the (11-20) SrBaLi2Sb2 surface (P-3m1) (7.2 Å film) was studied in HSE06, where its mean nearest-neighbour distance equals 2.944 Å, its slab thickness between the outermost nuclei equals 5.742 Å and its separation of the closest pair of atoms equals 2.692 Å.

the (10-10) CeLi3Sb2 surface (P-3m1) (3.9 Å film) was studied in PBEsol, where its net spin moment equals 0.17 μ_B/atom.

A silver atom occupying a platinum lattice site (Ag_Pt) (site 1 of 4) in In2ZnPt9 (P4/mmm) (1 in 18) was studied in PBEsol, where its electronic density of states near the Fermi level (within about 0.4 eV) equals 0.697 states/eV per atom.

A sulfur atom occupying a carbon lattice site (S_C) in AlTi3C2 (P6_3/mmc) (1 in 16) was studied in LDA (remark: doubtful: it includes the strain energy of another functional's geometry), where its substitution energy E_sub equals -0.52 eV.

Within LAK, an indium atom occupying a tin lattice site (In_Sn) (5-fold site) in Sn2IrRhCa (P4/nmm) (25% In) is found to have an electronic density of states near the Fermi level (within about 0.4 eV) of 0.451 states/eV per atom.

The (10-10) surface of Ti2TaRu6Al3 (P-3m1) (11.1 Å film) was studied in vdW-DF2 (remark: doubtful: it includes the strain energy of another functional's geometry), where its specific surface energy equals 2.07 J m⁻².

the (101) Sc3Y4 surface (I4/mmm) (10.2 Å film) was studied in PBEsol, where its workfunction equals 3.17 eV.

the (110) Sn2Ag4La3Ge2 surface (C2/m) (6.5 Å film) was studied in r²SCAN+SOC, where its workfunction equals 3.29 eV.